Calculated properties

Calculations on Co2BeSi2 in P-4c2 with r2SCAN meta-GGA yield a volume of 10.8 Å³/atom.

With r2SCAN meta-GGA, we obtain for CsVWO6 in Imma, orthorhombic a volume of 14.3 Å³/atom.

With r2SCAN+rVV10, we obtain for KPdIO5 in Imma, orthorhombic a calculated least direct gap of 0.17 eV.

With r2SCAN+U, we obtain for Rb2CoMnO4 in I-4, tetragonal a density of 4.53 g/cm³ and a states at Fermi level of 0.05 per eV per atom.